Cs₂NbSeCl₅ (#107), Se-site Te (Te_Se), 1 out of 4 by MS0 (remark: doubtful: it includes the strain energy of another functional's geometry) → substitutional energy 0.95 eV
V₈Sn (#139), (101) surface plane, 5.8 Å slab by HISS → DOS near EF (about ±0.2 eV) 0.605 states/eV per atom
Na₂TlFeO₄ (#10) by r²SCAN+rVV10 → largest single-site spin moment (m_max) 4.050 Bohr magnetons
RbHg₂F₅ (#71), neutral Hg vacancy (V_Hg), 32-atom host supercell by r²SCAN → total magnetization of the cell 2 Bohr magnetons, largest single-site spin moment (m_max) 0.317 Bohr magnetons
GaBNP, Ge substituting for Ga in a sheet, 1 in 8 by r²SCAN → substitutional energy 1.85 eV
In2Al2As3Sb (Pmm2) by r²SCAN+D4 → calculated widest band gap in the vicinity of the Fermi level 0.823 eV, calculated E_LUMO − E_HOMO 0.823 eV
VO₂ (#2), (010) surface plane, 10.0 Å slab by HSE06 (remark: doubtful) → electron affinity 4.63 eV
Li3SbNi2O6 (C2/m), (010) surface, 4.5 Å film by HISS → net spin moment 0.33 Bohr magnetons per atom
YAgIn₅ (#123), In-site Cd (Cd_In) (12-fold site), 1 out of 20 by PET-MAD-S 1.6 (machine-learned potential) → substitutional energy -0.04 eV
LaIn2Sn (P4/mmm), Si substituting for In, 1 in 16 by r²SCAN → a-axis length 4.699 Å, cell length c 4.897 Å, average distance from the impurity site to the 12 nearest atoms 3.316 Å, relative change in mean atomic volume -1.054 %
AsSe₂ (#12), freestanding sheet, 2 ML by HISS+SOC → calculated energy gap 1.47 eV
LaCO (#12), (010) surface plane, 5.9 Å slab by r²SCAN → IP 4.46 eV
Sn₃SiAs₄S₄ (#1) by vdW-DF2 (remark: doubtful: it relaxed to a cell whose proportions differ from the given one's by over 8%) → CBM effective mass 0.44 m₀
ScCoH3 (Cmcm) by PBEsol → θD from elastic constants 680.7 K
SbS₂ (#12), freestanding sheet, thickness 1 layer by rVV10 → IP 4.90 eV
ordered Rb₀.₅Li₀.₅Cl (#63), (100) surface plane, 4.1 Å slab by HSEsol → calculated smallest valence-to-conduction band gap at the same k-point 5.966 eV
NaTl₂BiI₆ (#146) by AM05 → calculated widest band gap in the vicinity of the Fermi level 2.271 eV, calculated E_LUMO − E_HOMO 2.271 eV
Ca₄Rh₂Zn₃ (#12), (100) surface plane, 14.5 Å slab by PBEsol → surface energy 0.59 J/m^2
Nb₃S₅ (#1), neutral S vacancy (V_S) (site 5 of 10), 32-atom host supercell by r²SCAN0 (remark: doubtful) → calculated widest band gap in the vicinity of the Fermi level 0.695 eV, calculated E_LUMO − E_HOMO 0.695 eV
chalcopyrite MgGeAs₂, Ge-site vanadium, 1 out of 8 by r²SCAN → a-axis length 5.946 Å, cell length c 11.14 Å, average distance from the impurity site to the 4 nearest atoms 2.392 Å, relative change in mean atomic volume -0.120 %
BaIr₂GaSn (#129), (100) surface plane, 8.9 Å slab by r²SCAN+SOC (remark: doubtful: it includes the strain energy of another functional's geometry) → surface energy 0.98 J/m^2
Cs2OsCl5Br (I4mm) by SevenNet-l3i5 (machine-learned potential) → formation energy -1.22 eV/atom
Fr₃CsH₄O₄ (#1) by r²SCAN → mean atomic volume 19.6 A^3/atom
Mg₃Hf₂TaN₆ (#12), (100) surface plane, 6.6 Å slab by r²SCAN+SOC → workfunction 2.06 eV
Hf3ZrS5Se3 (P3m1), Bi substituting for Hf (site 2 of 3), 1 in 9 by PBEsol (remark: doubtful: it includes the strain energy of another functional's geometry) → substitutional energy 4.94 eV
LiH₂SeI (#51), Se-site As (As_Se), 1 out of 8 by PBEsol → total magnetization of the cell 1 Bohr magnetons
Sr₂TeBr₂ (#166), freestanding sheet, 2 ML by optB88-vdW → cleavage energy Ecl 0.22 J/m^2
WCo₂Pt (#119) by HSE06 (remark: doubtful: it includes the strain energy of another functional's geometry) → formation energy -0.13 eV/atom
Co₃Pt₂Ni₄ (#12) by PBEsol → formation energy -0.04 eV/atom
Hf₂ZrIrN (#63), (110) surface plane, 12.4 Å slab by GAM → DOS near EF (about ±0.2 eV) 0.661 states/eV per atom
bixbyite In2O3 (Ia-3), Ru substituting for In (site 1 of 2), 1 in 16 by PBEsol+DMFT → long-time d-shell moment in the paramagnet (maximum over sites) 0.959 Bohr magnetons, maximum short-time (τ = 0) d-shell moment 1.368 Bohr magnetons
FrNaH2 (P4/nmm), neutral H interstitial, 32-atom cell by BEEF-vdW (remark: doubtful: differences from other cells or methods may come from unequal k-meshes, smearings or other settings) → largest single-site spin moment (m_max) 0.265 Bohr magnetons